First-principles data

1. oxygen vacancy defect in an amorphous HfO<sub>2</sub> capacitor with top and bottom Pt(111) electrodes, in the a-HfO<sub>2</sub> dielectric, 5.6 Å from the terminating plane of the electrode at interface 1, first shell of 3 Hf, density per area 9.9×10¹³ cm⁻²: LAK (remark: one site in one model; only metastable here; includes a wider rearrangement of the stack; a lone defect's would differ; run without spin; not checked against measurements) E<sub>f</sub> at the electrode's E<sub>F</sub> (O<sub>2</sub> molecule reference) 3.04 eV, scavenging energy for moving this site's O to an interstitial site inside the electrode (negative = favourable) 4.01 eV
2. substitutional Ti_Hf in the a-HfO<sub>2</sub>-based stack between TiN(001) electrodes, O excess 5.2 nm⁻², 2.6 angstrom from the electrode's outer atomic plane at interface no. 1, bonding partners 1 N and 7 O, 8.6×10¹³ per square centimetre: DFT-PBEsol (remark: one site in one model; not checked against measurements) formation energy at the electrode's Fermi level (against hcp Ti and hcp Hf) 1.67 eV
3. Cl-for-O substitution in the amorphous HfO<sub>2</sub> layer of an Ru(0001)-electrode stack, 1.9 angstrom from the electrode's outer atomic plane at interface no. 1, bonding partners 3 Hf and 1 Ru, 10.5×10¹³ per square centimetre: LAK (remark: one site in one model; includes another atom's leaving its site; includes a wider rearrangement of the stack; far spins add noise; not checked against measurements) defect formation energy for electrons exchanged with the electrode Fermi level, with respect to Cl<sub>2</sub> and O<sub>2</sub> molecules 3.18 eV
4. O_i in a supercell of amorphous ZrO<sub>2</sub> between TiN(001) electrode slabs, interface #2, 2.0 Å from the electrode's outermost atomic layer, 8.6×10¹³/cm²: DFT (r2SCAN) (remark: one site in one model; the defect moves or rebonds away from this site; includes a wider rearrangement of the stack; not checked against measurements) E<sub>f</sub> at the electrode's E<sub>F</sub> (O<sub>2</sub> molecule reference) -4.78 eV
5. H_int in a W/o-Hf<sub>0.5</sub>Zr<sub>0.5</sub>O<sub>2</sub>/W capacitor with (001)-oriented electrodes, electrode side of interface 1, 3.0 Å from the interface, 7.5×10¹³ /cm²: DFT (r2SCAN) (remark: one site in one model; not checked against measurements) E<sub>f</sub> at the electrode's E<sub>F</sub> (H<sub>2</sub> molecule reference) 0.60 eV
6. Mo vacancy in a stack of amorphous Al2O3 between Mo(110) electrodes, 4.4 Å into the electrode, measured from interface 1, bonded to 14×Mo, 8.9×10¹³/cm²: LAK (remark: one site in one model; not checked against measurements) formation energy at the electrode's Fermi level (against bcc Mo) 3.05 eV
7. Si substituting for Hf in a W(110)/monoclinic HfO<sub>2</sub>(010)/W(110) stack, 2.8 Å from the outer electrode plane, interface 1, nearest neighbours 5 O, 9.4×10¹³ per cm²: LAK (remark: one site in one model; includes another atom's leaving its site; far spins add noise; not checked against measurements) defect formation energy at the Fermi level of the electrode, relative to Si and hcp Hf 2.58 eV
8. F on O's site in a stack of orthorhombic Hf0.5Zr0.5O2 between TiN(111) electrodes, 8.6 Å from the electrode's outer plane at interface 2, in the orthorhombic Hf0.5Zr0.5O2, at a site bonded to 2 Hf + 1 Zr, 6.3×10¹³ per cm²: hybrid DFT (HSE06) (remark: one site in one model; run without spin; not checked against measurements) defect formation energy for electrons exchanged with the electrode Fermi level, with respect to F<sub>2</sub> and O<sub>2</sub> molecules 0.97 eV
9. C_O in the TiN(001)/a-SiO<sub>2</sub>/TiN(001) stack with 1.7 excess O per nm², 2.7 angstrom from the electrode's outer atomic plane at interface no. 1, bonding partners 2 Si and 1 Ti, 8.6×10¹³ per square centimetre: DFT (r2SCAN) (remark: one site in one model; the defect moves or rebonds away from this site; includes another atom's leaving its site; not checked against measurements) ΔE<sub>form</sub> (Fermi level of the electrode, bulk graphite and O<sub>2</sub> molecule references) 6.32 eV
10. V_N defect in the TaN(001)–m-HfO<sub>2</sub>(001)–TaN(001) sandwich, 4.2 Å into the electrode, measured from interface 1, bonded to 6×Ta, 7.5×10¹³/cm²: LAK (remark: one site in one model; not checked against measurements) E<sub>f</sub> at the electrode's E<sub>F</sub> (N<sub>2</sub> molecule reference) 1.01 eV
11. O vacancy in an Mo(110)–a-SiO<sub>2</sub>–Mo(110) sandwich containing 1.8 surplus O atoms per nm², in the a-SiO<sub>2</sub> dielectric, 8.1 Å from the terminating plane of the electrode at interface 1, first shell of 2 Si, density per area 8.9×10¹³ cm⁻²: hybrid DFT (HSE06) (remark: one site in one model; not checked against measurements) E<sub>f</sub> at the electrode's E<sub>F</sub> (O<sub>2</sub> molecule reference) 5.49 eV, scavenging energy for moving this site's O to an interstitial site inside the electrode (negative = favourable) 4.88 eV, O transfer energy from this site to the nearer interface (negative = favourable) 1.52 eV
12. an O vacancy in a stack of amorphous Al2O3 between TiN(001) electrodes with 5.2 more O per nm², 7.6 Å from the electrode's outer plane at interface 1, in the amorphous Al2O3, at a site bonded to 3 Al, 8.6×10¹³ per cm²: DFT (r2SCAN) (remark: one site in one model; includes another atom's leaving its site; includes a wider rearrangement of the stack; a lone defect's would differ; not checked against measurements) E<sub>f</sub> at the electrode's E<sub>F</sub> (O<sub>2</sub> molecule reference) 3.74 eV, scavenging energy for moving this site's O to an interstitial site inside the electrode (negative = favourable) 5.23 eV, O scavenging energy with this site's O substituting at an already empty N site in the electrode (negative = energy gain) -1.13 eV, O transfer energy from this site to the nearer interface (negative = favourable) 1.50 eV
13. Nb in place of Si in the a-SiO<sub>2</sub> stack between Ru(0001) electrodes, with an added 1.1 O/nm², 2.5 Å from the outer electrode plane, interface 1, nearest neighbours 4 O, 10.5×10¹³ per cm²: DFT (r2SCAN) (remark: one site in one model; not checked against measurements) formation energy at the electrode's Fermi level (against bcc Nb and Si) 0.09 eV
14. V_O in TaN(001)/a-SiO<sub>2</sub>/TaN(001) with 4.0 additional O/nm², 2.0 angstrom from the electrode's outer atomic plane at interface no. 2, bonding partners 1 Si and 1 Ta, 8.0×10¹³ per square centimetre: LAK (remark: one site in one model; not checked against measurements) E<sub>f</sub> at the electrode's E<sub>F</sub> (O<sub>2</sub> molecule reference) 5.80 eV, O transfer energy from this site to the nearer interface (negative = favourable) 1.97 eV
15. N on O's site in a stack of amorphous SiO2 between W(110) electrodes with 1.8 more O per nm², 9.2 Å from the electrode's outer plane at interface 1, in the amorphous SiO2, at a site bonded to 2 Si, 8.8×10¹³ per cm²: LAK (remark: one site in one model; a lone defect's would differ; not checked against measurements) defect formation energy for electrons exchanged with the electrode Fermi level, with respect to N<sub>2</sub> and O<sub>2</sub> molecules 4.43 eV
16. Ti<sub>3</sub>AlC(001)/m-HfO<sub>2</sub>(001)/Ti<sub>3</sub>AlC(001) stack with an interstitial O, interface #2, 2.1 Å from the electrode's outermost atomic layer, 7.5×10¹³/cm²: hybrid DFT (HSE06) (remark: one site in one model; includes a wider rearrangement of the stack; run without spin; not checked against measurements) E<sub>f</sub> at the electrode's E<sub>F</sub> (O<sub>2</sub> molecule reference) -5.31 eV